Calculations on a (112̄0)-oriented slab of OZr₃ (≈11 Å thick, Zr → Sn substitution at the outermost Zr sites) with HISS yield a computed electronic band gap of 0.00 eV.